Computed values

formula	symmetry	system	method	remark	result	observed
(101)-oriented Rh₂Cu surface	I4/mcm, no. 140	9.1 Å slab	PBE	-	specific surface energy 1.53 J m-2	-
wurtzite BP	P6₃mc, no. 186	-	HSE06	-	calculated E_g 1.75 eV	BP (adamantine, F-43m): band gap = 2.0 eV (300 K)
Ti₂Zn₅Rh	I4/mmm, no. 139	-	LAK	-	DOS near E_F (about ±0.4 eV) 0.718 states/eV per atom	-
(010)-oriented InAl₃N₄ surface	Cm, no. 8	6.4 Å slab	PBEsol	-	calculated lowest direct band-gap energy E_dir 1.788 eV	-
(110)-oriented HfTiSi₄ surface	F222, no. 22	4.3 Å slab	PBE	-	WF 3.61 eV	-
hexagonal GeO₂	-	neutral Ge vacancy, supercell of 27 atoms, under germanium-rich conditions	r2SCAN	doubtful: it includes the strain energy of another functional's geometry	energy of formation 11.99 eV	-
Sc2Ti2O7	C2/m	-	HSEsol	-	calculated E_g 5.30 eV	-
MgZn₂S₂Se	P3m1, no. 156	+1.5% biaxial strain in the (0001) plane, indexed on the ordered cell	PBE	-	calculated largest eigenvalue gap in the neighborhood of the Fermi level 1.571 eV; calculated energy gap between occupied and unoccupied states 1.571 eV	-